Computed values

Within RPBE, Tl substituting for Au at the Σ7 (321)[-111] symmetric tilt grain boundary in fcc Au (one Tl atom per 0.32 nm² of boundary, pulled along its normal at 0 K with the lateral lattice held, 44-site bicrystal 5.1 Å across at its narrowest with boundaries 12 Å apart) (remark: not checked against measurements) is found to have a last normal stress before it first gives way of 0.9 GPa. F_{O}-F_{O} in low quartz (SiO₂) (ground-state structure at each charge state q) was studied in HSE06 (remark: the pair may not be bound; its two charges lie on unlike sites or axes; not checked against measurements), where its transition level above the valence band top at a hydrostatic volume change of -1.5% (0/-2) equals 7.129 eV, its transition level above the valence band top at a hydrostatic volume change of +1.5% (0/-2) equals 7.182 eV, its transition level above the valence band top at -2% biaxial strain in the (001) plane (0/-2) equals 7.105 eV, its transition level above the valence band top at -1% strain under uniaxial stress along [100] in the most favourable orientation (0/-2) equals 7.125 eV and its transition level above the valence band top at +1% strain under uniaxial stress along [100] in the most favourable orientation (0/-2) equals 7.158 eV.